Simulation summary

With PBEsol on rescaled r2SCAN geometries, we obtain for a S interstitial (S_{i}) in tantalum mononitride (P-62m) (S_N plus the kicked-out N atom, p_H2S = p_H2 = 1 bar, competing compounds not considered) (remark: not checked against measurements; the small cell strains the interstitial, raising its energy) a log10 of the equilibrium concentration of dissolved S in atoms per host atom at 100 °C of -63.2, a log10 of the equilibrium concentration of dissolved S in atoms per host atom at 400 °C of -36.2 and a log10 of the equilibrium concentration of dissolved S in atoms per host atom at 800 °C of -23.6.
Calculations on a S interstitial (S_{i}) in pentatitanium trisilicide (P63/mcm) (P_H2S = P_H2 = 1 bar, solid solution only, compounds not considered) with r2SCAN meta-GGA (remark: not checked against measurements; beyond the dilute limit, so only a formal value) yield a log10 of the equilibrium concentration of dissolved S in atoms per host atom at 100 °C of 36.1, a log10 of the equilibrium concentration of dissolved S in atoms per host atom at 400 °C of 18.4 and a log10 of the equilibrium concentration of dissolved S in atoms per host atom at 800 °C of 10.3.
Calculations on a S interstitial (S_{i}) in titanium monocarbide (Fm-3m) (S on the C site with the host atom pushed off it, p(S2) = 1 bar, assuming no compound formation) with r2SCAN meta-GGA (remark: not checked against measurements; the lowest interstitial has a host atom off its site, which may take a high barrier to reach; in the undisturbed crystal it would dissolve less, bind to vacancies much more strongly and perhaps move faster) yield a log10 of the equilibrium concentration of dissolved S in atoms per host atom at 100 °C of -38.0, a log10 of the equilibrium concentration of dissolved S in atoms per host atom at 400 °C of -22.9 and a log10 of the equilibrium concentration of dissolved S in atoms per host atom at 800 °C of -15.8.
Calculations on interstitial S in TaSi2 (P6222) (S takes a site of Si and pushes that atom out, under 1 bar of S2, if no compound forms) with PBEsol on rescaled r2SCAN geometries (remark: not checked against measurements) yield a log10 of the equilibrium concentration of dissolved S in atoms per host atom at 100 °C of -60.7, a log10 of the equilibrium concentration of dissolved S in atoms per host atom at 400 °C of -35.7 and a log10 of the equilibrium concentration of dissolved S in atoms per host atom at 800 °C of -24.1.
With r2SCAN meta-GGA, we obtain for a S interstitial (S_{i}) in tantalum monocarbide (Fm-3m) (S_C plus the kicked-out C atom, p_H2S = p_H2 = 1 bar, competing compounds not considered) (remark: not checked against measurements; the small cell strains the interstitial, raising its energy) a log10 of the equilibrium concentration of dissolved S in atoms per host atom at 100 °C of -98.9, a log10 of the equilibrium concentration of dissolved S in atoms per host atom at 400 °C of -55.7 and a log10 of the equilibrium concentration of dissolved S in atoms per host atom at 800 °C of -35.6.